Crystal & Space group & System & Functional & Remark & Result \\
\hline
In6PAs4Sb & P3m1 & neutral In vacancy (site 2 of 6), 36-atom cell & GGA-PBEsol & doubtful: the moment doesn't fit the electron count, so bands are partly filled on this k-mesh & total magnetic moment per cell 0.758 μ_B; highest spin magnetic moment among all atomic sites 0.137 μ_B \\
CaZnIn5 & P4/mmm & Zn-site Au, 1 in 4 & r²SCAN+D3(BJ) & - & DOS within ~0.4 eV of E_F 0.392 states/eV per atom \\
Nb8InHgAl2C4 & Imm2 & - & r2SCAN meta-GGA & - & mean nearest-neighbour (NN) distance of indium for a coordination number of 12 3.098 Å \\
C11b Ti2Pd & - & Pd-site Sb, 1 in 9 & r2SCAN meta-GGA & - & ΔE_sub 0.65 eV \\
PtNi2CuAl4 & P4mm & (110) surface, 6.2 Å film & r²SCAN+rVV10 & - & surface energy γ 1.66 J m-2 \\
Ti12AgZn3 & P4/mmm & - & GGA-PBEsol & - & DOS within ~0.4 eV of E_F 1.295 states/eV per atom \\
Ta5Co(010) surface & Cmmm & 13.3 Å film & HSE12 & - & work function 4.83 eV \\
CuCNSe & Cmc2_1 & - & HSE06 hybrid DFT & - & length of lattice vector a 4.104 Å; b lattice parameter 7.113 Å; length of lattice vector c 11.22 Å; ρ 3.419 g/cc; average nearest-neighbor distance ⟨d_NN⟩ 1.517 Å; average distance from Se to the nearest atom 1.820 Å \\
Ti4RhCo & P4/mmm & - & GGA-PBEsol & - & DOS within ~0.4 eV of E_F 0.828 states/eV per atom; spin polarization around the Fermi energy 0.08 % \\
W2MoGe3Si3 & Fmm2 & Zn substituting for Si (next to 1 Ge, 4 Mo, 4 Si and 1 W), 1 in 12 & r2SCAN meta-GGA & - & DOS within ~0.4 eV of E_F 0.228 states/eV per atom \\
TaNb5Mo6 & Immm & (001) surface, 6.8 Å film & HSE06 hybrid DFT & - & DOS within ~0.2 eV of E_F 0.941 states/eV per atom \\
Pt3Ti2NiAl9 & R3 & - & GGA-PBEsol & - & volume per atom 16.3 Å3/atom \\